Calculated properties

rVV10 run on WZrS2Te2 (space group P-6m2), +1.5% biaxial strain in the (0001) plane, other dimensions held finished: density of states within about 0.2 eV of the Fermi level = 0.571 states/eV per atom
RPBE run on δ′-NbN (space group P63/mmc) finished: density of states within about 0.2 eV of the Fermi level = 0.211 states/eV per atom, mean Fermi velocity = 4.292 10⁵ m/s, energy relative to the WC type structure = 30.00 meV/atom
RPBE run on Ni3Pd2PtSi3 (space group Amm2), +1.12% shear strain between [010] and [001] finished: density of states within about 0.2 eV of the Fermi level = 0.253 states/eV per atom
PBEsol run on antiperovskite InLa3N finished: density of states within about 0.2 eV of the Fermi level = 0.518 states/eV per atom, shear modulus (Hill average) = 46.94 GPa, Young's modulus (Hill average) = 116.4 GPa, elastic constant C11 = 146.7 GPa, elastic constant C12 = 38.64 GPa, elastic constant C44 = 42.71 GPa